Compound; Symmetry; System; Functional; Remark; Result
BiGaSn2In4; P-4m2; -; r2SCAN; -; formation energy per atom 0.13 eV/atom
monoclinic wolframite NbScO4; -; substitutional Zn impurity at the Sc site (Zn_Sc), 1 out of 8; r2SCAN; -; substitution energy 8.16 eV
TiPd3Zn4; P4/mmm; -; r2SCAN; -; mean atomic volume 14.3 Å^3/atom
BaAu2GaAl; I-4m2; (100) surface, 4.5 Å film; r2SCAN; -; E_surf 0.89 J m-2
Ag2MgBa3; P4/mmm; substitutional Au impurity at the Ag site (Au_Ag), 1 out of 8; PET-MAD-S 1.6 (machine-learned potential); -; substitution energy -1.08 eV
Mg2BaSi2; I4/mmm; substitutional Li impurity at the Mg site (Li_Mg), 1 out of 10; HSE06; -; substitution energy -0.01 eV
CsGeSbBr6; P312; -; MGGAC; -; electron effective mass 0.89 m_0
Zr2Hf6N; Fm-3m; (111) surface, film 10.3 angstroms in thickness; PBEsol; -; E_surf 1.90 J m-2
Bi5S8; F-43m; neutral Bi vacancy (6-fold site), 26-atom cell, Bi-rich; r2SCAN; -; formation enthalpy 4.12 eV
Bi2NiTi6; P31m; neutral Ti vacancy (V_Ti) (13-fold site), 27-atom supercell; r2SCAN; -; "mean outward relaxation of the nearest neighbours around the defect -0.014 Å; largest displacement of a host atom 0.111 Å"
Cu2Co; Fm-3m; (111) surface, film 12.5 angstroms in thickness; PBEsol; -; E_surf 1.20 J m-2
PdNi2Zn3; -; (110) film, about 8 Å thick, with Mn for the outermost Ni; PBEsol; -; work function Φ 4.72 eV
SiSn; P4322; (001) surface, 7.4 Å film, hydrogen-capped; r2SCAN; -; calculated bandgap 1.86 eV
B2 MnNi; -; substitutional As impurity at the Mn site (As_Mn), 1 out of 16; r2SCAN+rVV10; doubtful: it includes the strain energy of another functional's geometry; substitution energy 0.73 eV
Sn2Te5; C2/m; (100) surface, film 5.8 angstroms in thickness; r2SCAN; -; E_surf 0.09 J m-2
trirutile Bi2MgO6; -; substitutional Nb impurity at the Bi site (Nb_Bi), 1 out of 8; r2SCAN; -; "cell parameter a 4.833 Å; c-axis length 9.681 Å; mean distance between the dopant and its 6 nearest neighbours 2.003 Å; volume change per atom -1.203 %"
W2P3; C2/m; -; r2SCAN; -; formation energy per atom -0.40 eV/atom
HfPd5Cu2; I4/mmm; (100) surface, 8.0 Å film; PBEsol; -; density of electronic states g(E) within roughly 0.2 eV on either side of the Fermi level 0.235 states/eV per atom
Zr2CoGe; P21/m; (010) surface, 11.2 Å film; r2SCAN; -; "average nearest-neighbor distance 2.484 Å; extent of the slab's atomic coordinates along the surface normal 9.639 Å; shortest interatomic distance 2.405 Å"
WRh5; P-62m; neutral W-on-Rh antisite (next to 10 Rh and 2 W), 36-atom cell; rMS-RPBEl; -; density of electronic states g(E) within roughly 0.4 eV on either side of the Fermi level 0.955 states/eV per atom
Zr3CAs; Cmcm; (110) surface, 10.0 Å film; r2SCAN; -; "average nearest-neighbor distance 2.328 Å; extent of the slab's atomic coordinates along the surface normal 8.822 Å; shortest interatomic distance 2.106 Å"
wolframite NbInO4; -; substitutional Lu impurity at the Nb site (Lu_Nb), 1 out of 4; AM05; doubtful: it includes the strain energy of another functional's geometry; substitution energy 3.05 eV
ZnRh3La2Ge4; P-4m2; -; optB88-vdW; -; density of electronic states g(E) within roughly 0.4 eV on either side of the Fermi level 0.616 states/eV per atom
Hf4VC5; R-3m; neutral C vacancy (site 2 of 3), 30-atom cell; PBEsol; -; density of electronic states g(E) within roughly 0.4 eV on either side of the Fermi level 0.221 states/eV per atom